DFT results

formula  symmetry  system  theory  remark  result
monoclinic HfO2  P21/c  vacancy of Hf, net spin 1 μB at charge -1 and 0 μB at charge -2, in a metastable form at charge -2  DFT (r2SCAN)  one charge is never the lowest (negative U); one vibration describes it poorly; the host also self-traps holes; from an extrapolated curve; such barriers missed their lab check, and real ones can be far lower  classical thermal barrier for hole capture from the 1D configuration-coordinate model, starting charge state -2 0.01 eV; Marcus activation energy for hole capture by the defect in charge state -2 0.00 eV
bare NiSi(010), in the setting Pnma, whose b is the shortest axis  -  Si atom (bonded to 3 Cl and Si; one of 2 alike) of intact adsorbed Si2Cl6, coverage 0.89 per nm²  r²SCAN ΔSCF on r²SCAN+rVV10 geometries  its lab check passed, but had no case like this; the thin slab distorts; the surface is metastable, as it has a lower form; at best metastable, as a reacted form is lower  Si 2p3/2 binding energy (referenced to the Fermi level, calibrated to one measured line) 103.14 eV; Si 2p3/2 core-level shift with respect to the substrate line 3.57 eV; Si 2p3/2 CLS in the initial-state approximation, relative to the substrate peak 2.52 eV; final-state component of the Si 2p3/2 CLS (referenced to the substrate line) 1.05 eV
hydroxylated (-111) surface of monoclinic ZrO2 with 4.5 bridging OH groups per nm²  -  band of the symmetric C-H stretch of CH3 bonded to Si (3 modes per cell) at the reacting site after the step O-H* + SiMe3(NMe2) → O-SiMe3* + HNMe2, 1.3 nm² per periodic cell  DFT (PBEsol)  not checked against measurements; the product may have lower forms; rough, from few k-points  IIR per cell (in-plane, x + y) 7.4 km/mol
incoming H atom adsorbed on Ir(111) with 21.3 B per nm² already on the surface  -  slab cell with a surface area of 1.03 nm²  optB88-vdW//rev-vdW-DF2  the same calculation in rev-vdW-DF2 missed its lab check on clean surfaces; the surface itself rearranges; the search may have missed a lower arrangement of the layer  formation energy relative to H2(g) -0.98 eV; weakening of adsorption relative to the clean surface (positive if weaker) -0.51 eV
CO on Ru(0001) with 9.8 preadsorbed O atoms per nm²  -  slab cell with a surface area of 1.02 nm²  rev-vdW-DF2  this method missed its lab check on clean surfaces  Ead (negative = bound) -1.76 eV; weakening of adsorption relative to the clean surface (positive if weaker) 0.27 eV
the reaction SiCl3CH3* → CH3* + SiCl3* on Ni-terminated δ-Ni2Si(100) (axes b < a < c)  -  -  rev-vdW-DF2  this method missed its lab check  ETS − EIS, with the adsorbed reactant as initial state 0.78 eV; TS energy vs. gas-phase reactant -0.27 eV
gas-phase reaction [ZnFCl]2 → 2 ZnFCl  -  -  CCSD(T)//PBE0-D3(BJ)  not checked against measurements  298 K dissociation enthalpy 145.3 kJ mol⁻¹
substitution step from [MoO2(HPO4)(OH)(H2O)2]⁻ to [MoO2(H2PO4)2(OH)(H2O)]⁻ in water (H3PO4 consumed, H2O released)  -  ligand, in any protonation state: phosphate  r²SCAN-D4/SMD//B3LYP-D4 with 12 explicit outer waters  not checked against measurements, and ωB97M-V/SMD's mean absolute error on binding constants is 1.8 log units  common logarithm of the reaction equilibrium constant at 25 °C -3.4
amorphous InZnO_x (In/Zn = 1/5)  -  O atom (bonded to 1 In and 3 Zn; 2.47 Å from the defect) at interstitial H (charge +1; as a hydroxyl; nearest metals Zn at 2.4 Å, Zn at 2.4 Å, Zn at 2.6 Å, Zn at 2.7 Å and Zn at 2.7 Å)  DFT (r2SCAN)  not checked against measurements; a learned potential made the glass; without the cell's charged background, about 0.2 eV higher per unit of positive charge; with the core hole its sign may differ  initial-state contribution to the O 1s binding energy shift from the average over O atoms in the defect-free film -0.07 eV; initial-state chemical shift of the O 1s XPS binding energy from the same atom's defect-free value 0.17 eV
elementary step CH2OH* → CHOH* + H* at the N/Ti-terminated (100) surface of TiN  -  -  r²SCAN+rVV10//rev-vdW-DF2  the same calculation in rev-vdW-DF2 missed its lab check  ETS − EIS, with the adsorbed reactant as initial state 1.81 eV
bare Co(0001)  -  C atom (in CH3; bonded to 3 H, and to 3 Co of the surface; one of 2 alike) of reacted Pt(MeCp)Me3 (split into C7H10Pt (on Co) and 2 × CH3 (on Co)), coverage 1.19 per nm²  PBEsol ΔSCF on r²SCAN+rVV10 geometries  not checked against measurements; other products may be lower  C 1s core-level shift (CLS) referenced to C bonded to 3 H and Pt in a free MeCpPtMe3 molecule, with the adsorbate-free substrate's work function added -0.54 eV
amorphous mixed oxide of indium, gallium and zinc in the atomic proportions 3:1:2  -  O atom (bonded to 1 In, 1 Ga and 1 Zn; 3.56 Å from the defect) at interstitial H (charge +1; as a hydroxyl; nearest metals In at 2.6 Å, In at 2.7 Å, In at 2.7 Å, Zn at 2.9 Å and Ga at 3.0 Å)  DFT (r2SCAN)  not checked against measurements; a learned potential made the glass; the structure isn't a minimum in HSE06; without the cell's charged background, about 0.2 eV higher per unit of positive charge; with the core hole its sign may differ  initial-state contribution to the O 1s binding energy shift from the average over O atoms in the defect-free film 0.20 eV; initial-state chemical shift of the O 1s XPS binding energy from the same atom's defect-free value 0.00 eV
interstitial hydrogen in amorphous indium gallium zinc oxide (In:Ga:Zn = 4:2:3)  -  -  HISS + transition-state theory with r²SCAN prefactors  a learned potential made the glass; the activation energy is too high, to judge by measurements  standard deviation across samples of the Arrhenius activation energy of defect diffusion, charge state +1, 100 to 400 °C 0.23 eV
surface-hydroxylated anatase TiO2(001) (4.7 OH_t/nm²)  -  In atom (in C2H6In; bonded to 2 C, and to 2 O of the surface) of the adsorbed product of the step O-H* + InMe3 → O-InMe2* + CH4, adsorbed at an areal density of 0.78/nm²  HSE06 ΔSCF on r²SCAN+rVV10 geometries  not checked against measurements; the real surface's full reconstruction is left out; the product may have lower forms  In 3d5/2 core-level shift vs. In bonded to 3 C in gas-phase TMIn -0.46 eV
the gas-phase dissociative electron attachment e⁻ + TeHMe → TeMe⁻ + H  -  -  r²SCAN-D4//ωB97X-D3(BJ)  not checked against measurements  thermochemical reaction threshold ΔE(0 K) 1.03 eV
amorphous Al2O3 with 7.2 OH per nm²  -  reaction [C6H5O]* + MoO2Cl2 → Cl* + [C6H5O]MoO2Cl at a full inhibitor layer of phenol (bound by phenol + OH* → C6H5O* + H2O; 3.6 per nm²), 1.11 nm² cell  rev-vdW-DF2//r²SCAN+rVV10  not checked against measurements; from a constrained structure, not a true saddle; one patch of a glass that a learned potential made; the products lie above the transition state; the slab has a lower form  transition-state level, with the zero of energy at the separated reactants 0.29 eV